Computed values

| crystal | symmetry | theory | result |
|---|---|---|---|
| NbW₈Mo | R3m | r2SCAN | formation energy -0.03 eV per atom |
| K2HgF6 | Fm-3m | r2SCAN | computed least direct gap 1.07 eV |
| GdSeF | P4/nmm | r2SCAN | formation energy -3.16 eV per atom |
| ZrOS | P213 | HSE06 | computed least direct gap 4.24 eV |
| Ba₂CuScS₄ | Fddd | PBE | net magnetic moment 0.00 μB per atom |
| RbMn₂ScTe₄ | Fmm2 | r2SCAN+rVV10 | largest altermagnetic splitting 0.47 eV; mean altermagnetic splitting 0.111 eV; lead of the best altermagnetic order over the best other 0.0 meV per magnetic atom |
| FeBr₃ | R-3 | r2SCAN+rVV10 | lead of parallel spins with both orders on one structure -16.1 meV per magnetic atom; change of the lead of parallel spins for each 1% more volume 0.81 meV per magnetic atom; size of the moments with parallel spins over that in the opposed order 1.00; excess volume of parallel spins over the opposed order 0.66 %; share of the antiparallel order's lead that 1% more volume takes away 5.0 %; lead of the antiparallel order, with both orders on one structure 16 meV per magnetic atom |
| LiB7 | Cmmm | PBE | net magnetic moment 0.00 μB per atom |
| Cs₂PtI₄ | P4/mmm | r2SCAN+rVV10 | net magnetic moment 0.00 μB per atom |
| Rb₃BiBr₆ | R-3c | PBE | net magnetic moment 0.00 μB per atom |
| LaEuMg | Fmmm | PBE | net magnetic moment 0.00 μB per atom |
| AgS | C2/m | r2SCAN+D4 | density 5.57 g/cm³ |